Simulation summary

RPBE//r2SCAN+rVV10 gives the reaction Zr* + 4 F* + 2 CH3CN(g) → ZrF4(CH3CN)2(g) at the added Zr atom (originally bonded to 6 F) on β-ZrF4(100) slab with one ZrF4 unit added (cell area 1.54 nm²) (remark: not checked against measurements) a ΔE_rxn per atom removed (overall reaction) of -0.83 eV.
rev-vdW-DF2//r2SCAN+rVV10 gives the reaction Al* + 3 F* + 3 CH3COOH(g) → Al vacancy + Al(CH3COO)3(g) + 3 HF(g) at a top Al atom (originally bonded to 6 F) on 6-coordinate surface site on α-AlF3(01-12) (cell area 1.92 nm²) (remark: r2SCAN+rVV10 missed its lab check on which materials etch) a ΔE_rxn per atom removed (overall reaction) of 4.59 eV.
r2SCAN+rVV10 gives the reaction Ga* + 3 F* + 3 HCOOH(g) → Ga vacancy + Ga(HCOO)3(g) + 3 HF(g) at a top Ga atom (originally bonded to 6 F) on hexacoordinate site on the (01-12) face of GaF3 (cell area 2.01 nm²) (remark: this method missed its lab check on which materials etch) a ΔE_rxn per atom removed (overall reaction) of 3.94 eV.
rev-vdW-DF2//r2SCAN+rVV10 gives the reaction Zr* + 4 F* + 2 SiH4(g) → Zr vacancy + ZrH2F2(g) + 2 SiH3F(g) at a top Zr atom (originally bonded to 6 F) on β-ZrF4(-111) (1.80 nm² cell) (remark: r2SCAN+rVV10 missed its lab check on which materials etch) a ΔE_rxn per atom removed (overall reaction) of 4.37 eV.
ωB97M-V//r2SCAN+rVV10 gives the etch reaction SnF4(s) + 3 NH3(g) → SnF(NH2)3(g) + 3 HF(g) of bulk SnF4 (I4/mmm) (remark: only r2SCAN+rVV10 has a lab check's verdict) a ΔE_rxn per atom removed (overall reaction) of 3.24 eV.
RPBE//r2SCAN+rVV10 predicts that the etch reaction SrF2(s) + 2 CO(g) → SrF2(CO)2(g) of SrF2 in its bulk form (Fm-3m) (remark: only r2SCAN+rVV10 has a lab check's verdict) has a ΔE_rxn per atom removed (overall reaction) of 2.89 eV.
r2SCAN+rVV10 predicts that the reaction Zr* + 4 F* + 3 Hdmae(g) → Zr vacancy + ZrF(dmae)3(g) + 3 HF(g) (dmae = 2-dimethylaminoethoxide) at a top Zr atom (originally bonded to 6 F; already out on the surface, 6.4 Å from its lattice site) on surface-fluorinated monoclinic ZrO2(-111) (F coverage: 18.0 atoms/nm²) (for a reconstructed variant of the surface, lateral cell area 1.33 nm²) (remark: this method missed its lab check on which materials etch; the surface has many rebuilt forms, and lower ones may exist; the surface is metastable, as it has a lower form) has a ΔE_rxn per atom removed (overall reaction) of 2.57 eV.
r2SCAN+rVV10 gives the reaction La* + 3 F* + 2 CF3COOH(g) → La vacancy + LaF(CF3COO)2(g) + 2 HF(g) at a top La atom (originally bonded to 9 F) on (0001) LaF3 (cell area 1.33 nm²) (remark: this method missed its lab check on which materials etch) a ΔE_rxn per atom removed (overall reaction) of 5.91 eV.